Simulation summary

transition state for the gas-phase silylation reaction SiH₂I₂ + Si₂Cl₆ → SiHI₂SiCl₃ + SiHCl₃, singlet path by ωB97X-D3(BJ) => length of the Si-H bond being cleaved 1.62 angstrom, bond order (Mayer) of the Si–H bond undergoing cleavage 0.42, silicon–silicon separation in the breaking bond 2.79 angstrom, breaking Si···Si Mayer bond order 0.41, forming Si–Si bond length 2.76 angstrom, Mayer bond order of the forming Si-Si bond 0.44
the intermediate in the aqueous cleavage of the Si-H bond of SiH2(SiH3)-H (a cluster model of silicon) by F⁻ with NH4⁺, 3 further explicit waters, etchant at 1 mol/L, its parts already together, associative path; at this point: adduct by B3LYP-D4/C-PCM => r(Si–H_leaving) 1.492 angstrom, new-bond length d(Si–F) 1.966 angstrom, ∠(new ligand–central atom–leaving group) 85 degrees
first transition state in the aqueous cleavage of the Si-H bond of Si(SiH3)3-H (a cluster model of silicon) by F⁻, 2 further explicit waters, etchant at 1 mol/L, associative path; at this point: Si-F forms by B3LYP-D4/C-PCM => r(Si–H_leaving) 1.487 angstrom, unsigned wavenumber of the imaginary mode 90 1/cm, r(Si–F, forming) 2.135 angstrom, ∠(forming bond, bond to LG) 82 degrees
exchange reaction PtH₃F₃(g) + SiH₄(g) → PtH₄F₂(g) + SiH₃F(g) by ωB97X-D3(BJ) => d(Si–H) of the reacting bond in the second reactant 1.48 angstrom, second-reactant Mayer bond order for the Si–H bond that undergoes reaction 0.96, Hirshfeld charge at the Si center of the second reactant 0.29 e
first intermediate in the aqueous cleavage of the Si-H bond of SiH2(CH3)-H (a cluster model of hydrogen-rich SiC or SiCO) by OH⁻, 3 further explicit waters, etchant at 1 mol/L, associative path; at this point: adduct by B3LYP-D4/C-PCM => r(Si–H_leaving) 1.502 angstrom, new-bond length d(Si–O) 1.971 angstrom, ∠(new ligand–central atom–leaving group) 87 degrees
transition state in the aqueous oxidation of the Si-H bond of Si-H at a corner of a ten-atom cage cut from silicon and capped with H, as on a (111) face (a cluster model of silicon) by H2O2 with HF, 3 further explicit waters, etchant at 1 mol/L, its parts already together, one-step oxidation; at this point: Si-O forms, H-O forms, Si-H breaks, O-O breaks and 4 H transfers by B3LYP-D4/C-PCM => r(Si–H_leaving) 1.548 angstrom, unsigned wavenumber of the imaginary mode 537 1/cm, r(Si–O, forming) 1.880 angstrom, ∠(forming bond, bond to LG) 63 degrees